* amorphous SiO2 on amorphous InGaZnO4 (model 2), added Cu atom (bonded to 3 O at 1.83 to 1.88 Å; 4.5 Å into the amorphous InGaZnO4 from the interface) at Cu on Ga's site with added H (charge 0; spin moment 1 μB; 3.6 Å into the amorphous InGaZnO4 from the interface) in a stack: HSE06 hybrid DFT (remark: one small model of the interface; a lower structure may be missing) q_IAO(Cu) in the ground state 1.29 e